Computed values

With HSE06 ΔSCF on r²SCAN+rVV10 geometries, we obtain for a C atom (in C5H2F6O2; bonded to 3 F and C; one of 2 alike) of reacted hexafluoroacetylacetone (enol) (turned into C6H5F6O2 (with CH3 from the slab, on Si)) on (101) surface of α-cristobalite SiO2 bearing 2.4 trimethylsiloxy and 2.4 OH groups per square nanometer (coverage 0.61 × 10¹⁴ cm⁻²) (remark: not checked against measurements; one of several forms of this termination; other products may be lower) a C 1s binding energy shift relative to gas-phase Hhfac (C bonded to 3 F and C, at 1.32, 1.34, 1.35 and 1.54 Å from its heavy neighbors) of -1.56 eV.
Calculations on a C atom (in CH3; bonded to 3 H, and to 2 Ir of the surface) of reacted BMe3 (split into C2H6B (on Ir) and CH3 (on Ir)) on bare Ir(111) slab (coverage 0.98 × 10¹⁴ cm⁻²) with r²SCAN ΔSCF on r²SCAN+rVV10 geometries (remark: not checked against measurements; other products may be lower) yield a core-level C 1s binding-energy shift (relative to C bonded to 3 H and B in gaseous BMe3, after adding the adsorbate-free surface's work function) of -0.34 eV, an initial-state part of the C 1s shift (relative to C bonded to 3 H and B in gaseous BMe3, after adding the adsorbate-free surface's work function) of 3.32 eV and a final-state (screening) part of the C 1s shift (relative to C bonded to 3 H and B in gaseous BMe3, after adding the adsorbate-free surface's work function) of -3.66 eV.
With r²SCAN ΔSCF on r²SCAN+rVV10 geometries, we obtain for a C atom (in C9H17HfN2; bonded to H, 2 C and Hf; one of 5 alike) of the adsorbed product of the step HfCp(NMe2)3 → Hf(C5H5)(NMe2)2* + NMe2* on bare monoclinic HfO2(-111) (coverage 0.76 per nm²) (remark: not checked against measurements; the product may have lower forms) a C 1s chemical shift ΔE_b against C with H, 2 C and Hf neighbours in HfCp(NMe2)3 vapour of 0.07 eV, an initial-state part of the C 1s shift (relative to C bonded to H, 2 C and Hf in gaseous HfCp(NMe2)3) of 1.00 eV and a final-state (screening) part of the C 1s shift (relative to C bonded to H, 2 C and Hf in gaseous HfCp(NMe2)3) of -0.93 eV.
Calculations on a C atom (in CH3; bonded to 3 H, and to 3 Mo of the surface) of reacted AlMe2(OiPr) (split into C4H10AlO (on Mo and O) and CH3 (on Mo)) on p(2×1)-O/Mo(110) (0.5 ML, threefold hollow) (coverage 0.89 × 10¹⁴ cm⁻²) with RPBE ΔSCF on r²SCAN+rVV10 geometries (remark: not checked against measurements; other products may be lower) yield a C 1s core-level shift (CLS) with respect to carbon bonded to 3 H and one Al in the free dimethylaluminium isopropoxide molecule, after adding the work function of the surface without the adsorbate of -0.80 eV.
Calculations on a C atom (bonded to H, 2 C and Pt) of intact adsorbed Pt(MeCp)Me3 on Si(100)-p(2×2) (clean, buckled dimers) (coverage 0.85 × 10¹⁴ cm⁻²) with r²SCAN ΔSCF on r²SCAN+rVV10 geometries (remark: not checked against measurements; partly dissociated, with a bond stretched by over 18%; at best metastable, as a reacted form is lower; less sure, as electrons probably drifted into a level that the hole pulls down) yield a core-level C 1s binding-energy shift (relative to C bonded to H, 2 C and Pt in gaseous Pt(MeCp)Me3, 1.41, 1.43 and 2.33 Å from its heavy neighbours) of -0.84 eV and a final-state (screening) part of the C 1s shift (relative to C bonded to H, 2 C and Pt in gaseous Pt(MeCp)Me3, 1.41, 1.43 and 2.33 Å from its heavy neighbours) of -1.70 eV.
Calculations on a C atom (bonded to 3 H and C; one of 2 alike) of intact adsorbed tricarbonyl(2,3-dimethylbutadiene)ruthenium on Ru(0001)-(2×2) with 0.25 ML of O in hcp sites (coverage 0.99 × 10¹⁴ cm⁻²) with r²SCAN ΔSCF on r²SCAN+rVV10 geometries (remark: not checked against measurements; at best metastable, as a reacted form is lower; the hole is probably overscreened in this small cell) yield a core-level C 1s binding-energy shift (relative to C bonded to 3 H and C in gaseous Ru(dmbd)(CO)3, after adding the adsorbate-free surface's work function) of -0.79 eV and a final-state (screening) part of the C 1s shift (relative to C bonded to 3 H and C in gaseous Ru(dmbd)(CO)3, after adding the adsorbate-free surface's work function) of -1.42 eV.
Calculations on a C atom (in C8H8O2Ru; bonded to O and Ru; one of 2 alike) of the adsorbed product of the step Ru(chd)(CO)3 → Ru(chd)(CO)2* + CO (chd = 1,3-cyclohexadiene) on hydroxylated α-Al2O3 (0001) facet with bridge-bonded OH at a surface concentration of 15.3/nm² (coverage 0.73 × 10¹⁴ cm⁻²) with HSE06 ΔSCF on r²SCAN+rVV10 geometries (remark: not checked against measurements; the product may have lower forms) yield a core-level C 1s binding-energy shift (relative to C bonded to O and Ru in gaseous Ru(chd)(CO)3) of -1.92 eV.
With PBEsol ΔSCF on r²SCAN+rVV10 geometries, we obtain for a C atom (bonded to 3 H and O; C-O 1.42 Å; one of 3 alike) of intact adsorbed Ti(OMe)4 on clean (110) surface of RuAl (coverage 1.00 × 10¹⁴ cm⁻²) (remark: not checked against measurements) a core-level C 1s binding-energy shift (relative to C bonded to 3 H and O in gaseous Ti(OMe)4, after adding the adsorbate-free surface's work function) of -1.30 eV.
Calculations on a C atom (bonded to 3 H and N; one of 6 alike) of intact adsorbed SiH(NMe2)3 on bare Rh(111) slab (coverage 1.01 × 10¹⁴ cm⁻²) with PBEsol ΔSCF on r²SCAN+rVV10 geometries (remark: not checked against measurements; partly dissociated, with a bond stretched by over 18%; at best metastable, as a reacted form is lower) yield a work-function-corrected C 1s BE shift (adsorbate-free surface Φ added) relative to C coordinated to 3 H and one N in tris(dimethylamino)silane (TDMAS) vapor of -0.98 eV.
Calculations on a C atom (bonded to 2 H, O and C) of intact adsorbed EtOH on clean (10-10) surface of GaN (coverage 1.01 × 10¹⁴ cm⁻²) with r²SCAN ΔSCF on r²SCAN+rVV10 geometries (remark: not checked against measurements; at best metastable, as a reacted form is lower) yield a core-level C 1s binding-energy shift (relative to C bonded to 2 H, O and C in gaseous EtOH) of -0.74 eV, an initial-state part of the C 1s shift (relative to C bonded to 2 H, O and C in gaseous EtOH) of 0.93 eV and a final-state (screening) part of the C 1s shift (relative to C bonded to 2 H, O and C in gaseous EtOH) of -1.67 eV.